First-principles data

crystal; symmetry; method; remark; result; experiment
SiTe; Cmc2_1, No. 36; r2SCAN+rVV10; -; "rate of change of the band gap with pressure 47.2 meV/GPa; theoretical hydrostatic deformation potential of the gap (dE_g/dlnV) -1.08 eV; theoretical a_V (lowest direct gap) -1.80 eV; inverse volume compressibility 22.9 GPa"; -
Cu2(AsO4)Cl; P2_1/m, No. 11; DFT (r2SCAN); -; "rate of change of the band gap with pressure -70.1 meV/GPa; theoretical hydrostatic deformation potential of the gap (dE_g/dlnV) 4.37 eV; theoretical a_V (lowest direct gap) 4.26 eV; d ln M/d ln V 0.16; inverse volume compressibility 62.3 GPa"; -
Hg(NO3)(OH); P2_1/c, No. 14; r2SCAN+rVV10; -; "rate of change of the band gap with pressure 29.7 meV/GPa; theoretical hydrostatic deformation potential of the gap (dE_g/dlnV) -1.03 eV; theoretical a_V (lowest direct gap) -1.03 eV; inverse volume compressibility 34.6 GPa"; -
Sr3CoN3; P6_3/m, No. 176; DFT (r2SCAN); -; "rate of change of the band gap with pressure -2.0 meV/GPa; theoretical hydrostatic deformation potential of the gap (dE_g/dlnV) 0.12 eV; theoretical a_V (lowest direct gap) 0.12 eV; d ln M/d ln V 0.15; inverse volume compressibility 60.3 GPa"; -
MnVF5·2H2O; Imma; r2SCAN+U; -; "rate of change of the band gap with pressure -9.4 meV/GPa; theoretical hydrostatic deformation potential of the gap (dE_g/dlnV) 0.50 eV; theoretical a_V (lowest direct gap) 0.55 eV; d ln M/d ln V 0.03; inverse volume compressibility 53.4 GPa"; -
AgPS3; P42/mnm; r2SCAN+rVV10; -; "rate of change of the band gap with pressure -144 meV/GPa; theoretical hydrostatic deformation potential of the gap (dE_g/dlnV) 1.98 eV; theoretical a_V (lowest direct gap) 0.89 eV; inverse volume compressibility 13.7 GPa"; -
PdP2S6; C2, No. 5; r2SCAN+rVV10; -; "rate of change of the band gap with pressure -30.8 meV/GPa; theoretical hydrostatic deformation potential of the gap (dE_g/dlnV) 0.76 eV; theoretical a_V (lowest direct gap) 0.31 eV; inverse volume compressibility 24.8 GPa"; -
Sr11InSb9; Iba2; r2SCAN+rVV10; -; "rate of change of the band gap with pressure -26.9 meV/GPa; theoretical hydrostatic deformation potential of the gap (dE_g/dlnV) 0.94 eV; inverse volume compressibility 35.1 GPa"; -
CuInHfSeS2; Cmcm, No. 63; DFT (r2SCAN); -; "rate of change of the band gap with pressure 32.4 meV/GPa; theoretical hydrostatic deformation potential of the gap (dE_g/dlnV) -1.20 eV; inverse volume compressibility 37.1 GPa"; -
chalcopyrite AgAlS2; I-42d, No. 122; DFT (r2SCAN); -; "rate of change of the band gap with pressure 52.6 meV/GPa; theoretical hydrostatic deformation potential of the gap (dE_g/dlnV) -3.70 eV; theoretical a_V (lowest direct gap) -3.29 eV; inverse volume compressibility 70.3 GPa"; -
Ag2FeGeSe4; Pmn2_1, No. 31; DFT (r2SCAN); -; "rate of change of the band gap with pressure 37.0 meV/GPa; theoretical hydrostatic deformation potential of the gap (dE_g/dlnV) -1.94 eV; theoretical a_V (lowest direct gap) -2.12 eV; d ln M/d ln V 0.14; inverse volume compressibility 52.5 GPa"; -
DyNbO4; I4_1/a, No. 88; DFT (r2SCAN); 4f levels left out; "rate of change of the band gap with pressure 0.3 meV/GPa; theoretical hydrostatic deformation potential of the gap (dE_g/dlnV) -0.04 eV; theoretical a_V (lowest direct gap) -0.92 eV; inverse volume compressibility 144 GPa"; -
TiVO4; Pm; r2SCAN+U; -; "rate of change of the band gap with pressure -26.1 meV/GPa; theoretical hydrostatic deformation potential of the gap (dE_g/dlnV) 4.37 eV; theoretical a_V (lowest direct gap) 2.61 eV; d ln M/d ln V 0.46; inverse volume compressibility 167 GPa"; -
Mg3TcH7; P6_3/mmc, No. 194; DFT (r2SCAN); -; "rate of change of the band gap with pressure 13.8 meV/GPa; theoretical hydrostatic deformation potential of the gap (dE_g/dlnV) -0.89 eV; theoretical a_V (lowest direct gap) -0.94 eV; inverse volume compressibility 64.6 GPa"; -
Ca3Mn2Si3O12; I41/a; r2SCAN+U; -; "rate of change of the band gap with pressure 5.6 meV/GPa; theoretical hydrostatic deformation potential of the gap (dE_g/dlnV) -0.83 eV; theoretical a_V (lowest direct gap) -0.75 eV; d ln M/d ln V 0.20; inverse volume compressibility 148 GPa"; -
SrGaAlTe4; P4/nbm, No. 125; r2SCAN+rVV10; -; "rate of change of the band gap with pressure -61.2 meV/GPa; theoretical hydrostatic deformation potential of the gap (dE_g/dlnV) 1.72 eV; theoretical a_V (lowest direct gap) 2.70 eV; inverse volume compressibility 28.1 GPa"; -
ScAl3C3; P6_3/mmc, No. 194; DFT (r2SCAN); -; "rate of change of the band gap with pressure -6.3 meV/GPa; theoretical hydrostatic deformation potential of the gap (dE_g/dlnV) 1.11 eV; theoretical a_V (lowest direct gap) 0.19 eV; inverse volume compressibility 176 GPa"; -
zinc-blende GaN; F-43m; DFT (r2SCAN); -; "rate of change of the band gap with pressure 34.2 meV/GPa; theoretical hydrostatic deformation potential of the gap (dE_g/dlnV) -6.72 eV; theoretical a_V (lowest direct gap) -6.72 eV; inverse volume compressibility 197 GPa"; "pressure slope of the gap = 43 meV/GPa (zincblende); GaN (wurtzite, P63mc): bulk modulus = 210 GPa (300 K, adiabatic, from the measured elastic constants)"
LiY3Si2O8F2; C2/c; DFT (r2SCAN); -; "rate of change of the band gap with pressure 29.8 meV/GPa; theoretical hydrostatic deformation potential of the gap (dE_g/dlnV) -3.47 eV; theoretical a_V (lowest direct gap) -3.41 eV; inverse volume compressibility 116 GPa"; -
Mg30MnVO32; P4/mmm; r2SCAN+U; -; "rate of change of the band gap with pressure 42.6 meV/GPa; theoretical hydrostatic deformation potential of the gap (dE_g/dlnV) -7.12 eV; d ln M/d ln V 0.02; inverse volume compressibility 167 GPa"; -
Bi2MgO4; P4_2/mbc, No. 135; DFT (r2SCAN); -; "rate of change of the band gap with pressure -64.7 meV/GPa; theoretical hydrostatic deformation potential of the gap (dE_g/dlnV) 3.53 eV; theoretical a_V (lowest direct gap) 3.53 eV; inverse volume compressibility 54.6 GPa"; -
(C6H10N2)Cl2; P-1; r2SCAN+rVV10; -; "rate of change of the band gap with pressure -85.7 meV/GPa; theoretical hydrostatic deformation potential of the gap (dE_g/dlnV) 1.61 eV; theoretical a_V (lowest direct gap) 0.75 eV; inverse volume compressibility 18.8 GPa"; -
Ga2AlTe3; C2/m, No. 12; r2SCAN+rVV10; -; "rate of change of the band gap with pressure -115 meV/GPa; theoretical hydrostatic deformation potential of the gap (dE_g/dlnV) 2.20 eV; theoretical a_V (lowest direct gap) 2.33 eV; inverse volume compressibility 19.1 GPa"; -
CaNi2O4; P2/c, No. 13; r2SCAN+U; -; "rate of change of the band gap with pressure 1.9 meV/GPa; theoretical hydrostatic deformation potential of the gap (dE_g/dlnV) -0.27 eV; theoretical a_V (lowest direct gap) -0.41 eV; d ln M/d ln V 0.66; inverse volume compressibility 137 GPa"; -